DFT results

Within HSE06, a vanadium-on-silicon substitution in 4H-SiC (4H host, nearly Cs-symmetric S = 1/2 center at the silicon k site, net charge 0) is found to have a spin population summed over all C atoms of -0.07 electrons, a spin population summed over all Si atoms of 0.06 electrons and a spin population summed over all V atoms of 1.02 electrons.